Simulation summary

Sc2N [P-3m1], on the lattice of Sc2O by hybrid DFT (HSE06) (remark: without LO-TO splitting) => highest phonon wavenumber at q = 0 (without LO–TO splitting) 460 cm^-1